Q: What does RPBE//r2SCAN+rVV10 give for the reaction F* + SiF3* → SiF4 (ligand's removal by a reducing agent's fragment; following SiF4 → SiF3* + F*; the grafted Si is bonded to three Ta of the surface) on adsorbate-free Ta(110) (surface cell area 1.23 nm²) (remark: not checked against measurements; a higher saddle may lie on the way; other bonds change too)?
A: The overall barrier (largest rise from any state to a later one, desorption included) is 0.99 eV.

Task: estimate the r2SCAN result for interstitial Ar in alpha-quartz GeO2 [P3121].
Answer: Bader charge of the Ar atom (defect charge 0) -0.02 e